We ran r2SCAN meta-GGA on N diffusion along the Σ11 (332)[1-10] symmetric tilt grain boundary in bcc Mo (remark: this method missed its lab check) and found that its solute segregation energy from the preferred site in bulk molybdenum (negative for binding) is -2.26 eV.